Simulation summary

MgZnSi2Sb2As2 (C2) was studied in ωB97X, where its theoretical band gap equals 5.12 eV. A sheet of FeNiSe4 (C2/m, #12) (number of layers: 2) was studied in r2SCAN+rVV10, where its mean distance to the nearest neighbour equals 2.383 Å, its height between the outermost atoms equals 7.991 Å and its mean spacing of the layers equals 5.341 Å. LaCoGe2 (Cmcm) was studied in HSE, where its density of states within about 0.2 eV of the Fermi level equals 0.384 states/eV per atom. Within GGA-PBEsol, a (11-20) slab of AuLa2Si2Zn (P-6m2, #187) (8.5 Å slab) is found to have a theoretical band gap of 0.00 eV. Within DFT-LDA, the neutral Sn_S defect (next to 5 Pb) in Pb3S4Sn (Amm2, #38) (24-atom supercell) is found to have a net spin moment of the cell of 0.000 μB and a largest spin moment on one atom of 0.000 μB. Within r²SCAN, the Ir_Co defect (site 2 of 3) in Al7Co5Cu2 (P4/mmm, #123) (with 20% iridium) is found to have a spin polarisation near the Fermi level of 11.11 %, a net spin moment of the cell of 2.148 μB and a largest spin moment on one atom of 0.762 μB. Within optB88-vdW, I substituting for S (next to 3 Mo) in TaMoS4 (P-6m2) (1 in 16) is found to have a substitution energy of 1.50 eV. Within PBEsol+U, the (010) surface of MgCu2SiSe3Te (Cm) (16.3 Å film) is found to have a theoretical smallest direct gap of 1.583 eV. F6GeLiRb (P312, #149) was studied in r2SCAN+D3(BJ), where its volume equals 15.2 Å³ per atom. The Ge_Al defect (8-fold site) in Al4Ir5Zn (P4/mmm, #123) (1/16 substitution) was studied in mBEEF (remark: doubtful: it includes the strain energy of another functional's geometry), where its substitution energy equals 2.47 eV. Within PBEsol+DMFT, Ba2O6RuTi (I4/mmm, #139) is found to have a largest lasting moment of a d shell in the paramagnet of 1.571 μB and a largest instantaneous moment of a d shell of 2.001 μB. Within DFT-LDA, a (100) slab of In5Ti2Zr (I4/mmm, #139) (10.6 Å slab) (remark: doubtful: it includes the strain energy of another functional's geometry) is found to have a surface energy of 1.45 J/m². The (11-20) surface of InVSe2 (P-6m2) (8.2 Å film) was studied in PET-OMAD-S (machine-learned potential), where its surface energy equals 0.91 J/m². A (001) film of As2Ni5Sn (thickness ≈ 11 Å, indices referred to the ordered cell, P substituted for the outermost As) was studied in MS1, where its density of states within about 0.2 eV of the Fermi level equals 0.605 states/eV per atom. A (11-20) slab of CMn6N2 (P-31m, #162) (4.7 Å slab) was studied in HSE, where its net magnetic moment equals 2.35 μB per atom. Within SevenNet-0 (machine-learned potential), a neutral Hf vacancy (13-fold site) in Hf6IrSb2 (P31m) (27-atom cell, from the pure elements) is found to have a formation energy of 1.61 eV. Within HSE, the Li_Fe defect (4-fold site) in triiron tetraoxide (I4_1/amd, #141) (1/12 substitution) is found to have a net spin moment of the cell of 53 μB and a largest spin moment on one atom of 4.150 μB. Within GGA-PBEsol, a (100) slab of CoGe2Ti (P4/nmm, #129) (7.4 Å slab) is found to have a theoretical band gap of 0.00 eV. The neutral V_Rh defect (10-fold site) in In7Rh5 (I4mm, #107) (36-site supercell, μ_Rh at the Rh-rich limit) was studied in r2SCAN+SOC (remark: doubtful: it includes the strain energy of another functional's geometry), where its formation energy equals 1.04 eV. The Ga_Pb defect in plumbic oxide (Pnma, #62) (1/8 substitution) was studied in PET-OMAD-S (machine-learned potential), where its substitution energy equals -0.56 eV. zinc-blende gallium mononitride was studied in PBE0@PBE, where its theoretical widest gap near the Fermi level equals 3.689 eV and its theoretical gap between filled and empty levels equals 3.689 eV. As measured, it has a band gap of 3.27 eV (zinc-blende, approximate value). Within r2SCAN+SOC, the neutral Nb_Ir defect in IrNbTa2 (P4_2/mmc, #131) (32-atom supercell, referenced to the pure elements) (remark: doubtful: it includes the strain energy of another functional's geometry) is found to have a formation energy of 2.32 eV. Within r²SCAN, CaLa2Se4 (P2/m, #10) is found to have a theoretical widest gap near the Fermi level of 1.693 eV and a theoretical gap between filled and empty levels of 1.693 eV. Within WC, AsCu3S4 (P-43m, #215) is found to have a density of states within about 0.4 eV of the Fermi level of 0.399 states/eV per atom.